Task: estimate the hybrid DFT (HSE06) result for a defect pair of a Ge-on-Si substitution and a Hf-on-Si substitution in beta-silicon nitride (charge -1, spin 1/2, about C1 symmetry, nucleus: Si with 4 N at 1.72 to 1.74 Å, 4.61 Å from the atom with the most spin) (remark: this charge is never the stable one; the isotropic part lacks core polarization).
Answer: principal ²⁹Si hyperfine value (smallest in size) -62.0 MHz, principal ²⁹Si hyperfine value (middle in size) -62.3 MHz and principal ²⁹Si hyperfine value (largest in size) -73.5 MHz

Q: What does hybrid DFT (HSE06) give for Si on C's site next to vanadium (V, which isn't a vacancy) on Si's site in 4H-SiC (P63mc) (4H polytype, charge 0, spin 1/2, on the quasi-cubic site of C and the quasi-cubic site of Si, about C1 symmetry, nucleus: Si with 3 Si at 2.18 to 2.19 Å and 1 V at 2.28 Å, part of the defect, 2.28 Å from the atom with the most spin) (remark: the isotropic part lacks core polarization)?
A: The principal ²⁹Si hyperfine value (smallest in size) is 47.1 MHz, the principal ²⁹Si hyperfine value (middle in size) is 47.7 MHz and the principal ²⁹Si hyperfine value (largest in size) is 50.6 MHz.

Q: What does hybrid DFT (HSE06) give for a defect pair of S at a substitutional site and Se at a substitutional site in silicon-I (charge +1, spin 1/2, about C3v symmetry, nucleus: Si with 4 Si at 2.35 to 2.37 Å, 5.9 Å from the atom with the most spin, mean of 6 alike) (remark: probably depends on the cell's size; sensitive to the k-mesh; the isotropic part lacks core polarization)?
A: The principal ²⁹Si hyperfine value (smallest in size) is -10.9 MHz, the principal ²⁹Si hyperfine value (middle in size) is -11.1 MHz and the principal ²⁹Si hyperfine value (largest in size) is -12.2 MHz.

Task: estimate the hybrid DFT (HSE06) result for a defect pair of a P-on-Ge substitution and a P-on-Si substitution in zinc-blende Si0.5Ge0.5 (an ordered alloy, charge +1, spin 1/2, about C3v symmetry, nucleus: Si with 1 P at 2.30 Å and 3 Ge at 2.40 to 2.42 Å, 4.03 Å from the atom with the most spin, mean of 3 alike) (remark: the isotropic part lacks core polarization).
Answer: principal ²⁹Si hyperfine value (smallest in size) 6.11 MHz, principal ²⁹Si hyperfine value (middle in size) 7.88 MHz and principal ²⁹Si hyperfine value (largest in size) 8.59 MHz